Computed values

At the r2SCAN molecular dynamics level, the recoil ejection of SiF from the surface of Si(100)-(2×1) with F-saturated dimers (1 F on each dimer Si) (recoil: 8.553 eV to whole SiF, direction: outward normal, Si-Si bonds to surface: 3, depth of group's Si below highest atom: 1.51 Å, cell: 1.18 nm², temperature: 0 K, one trajectory) shows a force pulling the SiF back (at 8.97 fs) of 3.48 eV/Å, a force pulling the SiF back (at 18.77 fs) of 4.63 eV/Å, a force pulling the SiF back (at 30.52 fs) of 2.24 eV/Å, a force pulling the SiF back (at 45.05 fs) of 1.12 eV/Å, a force pulling the SiF back (at 60.59 fs) of 1.08 eV/Å and a force pulling the SiF back (at 80 fs) of 0.93 eV/Å.